DFT results

Q: What does r2SCAN+rVV10 give for the reaction Si-Si + NH3 → Si-NH2 + H-Si of one molecule with one Si-Si bond in a-Si:H with 10 at.% H (H12Si108 model) (at one 2.37 Å bond picked as typical, with the attacked Si bonded to 4 Si, and the leaving Si to 4 Si at angles of 90°, 96° and 116° to the bond, in the product) (remark: a learned potential made the glass; other bonds change too)?
A: The d(Si_attacked–Si_leaving) is 3.38 angstrom, the interatomic distance from the attacked Si center to the N of the reacting molecule is 1.81 angstrom, the interatomic distance between the reacting molecule's N and the migrating H is 3.50 angstrom and the d(Si_leaving–H_transferred) is 1.55 angstrom.

Task: estimate the r2SCAN+rVV10 result for the reaction Si-Si + HCl → Si-Cl + H-Si of one molecule with one Si-Si bond in hydrogenated amorphous SiC with 42 atomic percent hydrogen (simulated as Si40C44H60) (at one 2.39 Å bond picked as typical, with the attacked Si bonded to 2 C and 2 Si, and the leaving Si to 1 H, 2 C and 1 Si at angles of 98°, 116° and 116° to the bond, in the product) (remark: the glass is a bond-switching model).
Answer: d(Si_attacked–Si_leaving) 3.61 angstrom, interatomic distance from the attacked Si center to the Cl of the reacting molecule 2.11 angstrom, interatomic distance between the reacting molecule's Cl and the migrating H 2.49 angstrom and d(Si_leaving–H_transferred) 1.47 angstrom